Simulation summary

Formula	System	Method	Remark	log10 of the uptake rate on H-terminated SiGe over that on SiO2 at 150 °C	log10 of the uptake rate on H-terminated SiGe over that on SiO2 at 250 °C	log10 of the uptake rate on H-terminated SiGe over that on SiO2 at 350 °C
(2×1)-reconstructed Si0.5Ge0.5(100) with every dimer atom capped by one H, versus a-SiO2 bearing 4.1 OH nm⁻²	initial uptake of bis(cyclopentadienyl)ruthenium with no inhibitor, precursor partial pressure 10 Pa	transition-state theory on optB88-vdW//r2SCAN+rVV10 (no better than guessing on published processes)	r2SCAN+rVV10 missed its lab check on sticking probabilities; first steps on ideal surfaces, not a film's selectivity; one patch of a glass that a learned potential made; the slab has a lower form; this approach missed its lab check on selectivity	-1.6	-2.1	-2.4